According to r2SCAN meta-GGA, MoZn4In7Sn4P15Cl [P1] (element: Sn) has a span of ¹¹⁹Sn chemical isomer shifts among the tin sites of 0.53 mm/s and a ¹¹⁹Sn quadrupole splitting of 1.59 mm/s.